Mg on Si's site next to interstitial F in 4H-SiC (P63mc) (4H polytype, charge +1, C1 but nearly Cs symmetry, atom: the defect's F, with 1 C and 1 Mg as neighbours) was studied in DFT (r2SCAN) (remark: the ground state's spin is unsure), where its on-site IFC along the stiffest principal axis (rest of the lattice fixed) equals 40.0 eV/Å², its middle eigenvalue of the on-site force-constant matrix with all other atoms held fixed equals 3.35 eV/Å² and its on-site force constant along the softest direction (all other atoms fixed) equals 1.79 eV/Å². Within DFT (r2SCAN), an O–Ga defect pair (O_i–Ga_Al) in sapphire (Al2O3) (charge +1, C1 symmetry, atom: the defect's O, with 1 O and 1 Al as neighbours) is found to have an on-site IFC along the stiffest principal axis (rest of the lattice fixed) of 39.8 eV/Å², a middle eigenvalue of the on-site force-constant matrix with all other atoms held fixed of 21.3 eV/Å² and an on-site force constant along the softest direction (all other atoms fixed) of 8.06 eV/Å². A N–Al defect pair (NO–AlHf) in HfO2 (No. 29) (charge +3, at a 3-fold site of O, C1 symmetry, atom: the defect's N, with 2 O and 1 Al as neighbours) was studied in DFT (r2SCAN), where its on-site IFC along the stiffest principal axis (rest of the lattice fixed) equals 45.6 eV/Å², its middle eigenvalue of the on-site force-constant matrix with all other atoms held fixed equals 29.3 eV/Å² and its on-site force constant along the softest direction (all other atoms fixed) equals 9.06 eV/Å². Within DFT (r2SCAN), S on O's site next to interstitial F in alpha-quartz SiO2 (P3221) (charge +1, C1 symmetry, atom: the defect's F, with 1 S, 7 O and 4 Si as neighbours) is found to have an on-site IFC along the stiffest principal axis (rest of the lattice fixed) of 29.9 eV/Å², a middle eigenvalue of the on-site force-constant matrix with all other atoms held fixed of 6.73 eV/Å² and an on-site force constant along the softest direction (all other atoms fixed) of 4.58 eV/Å².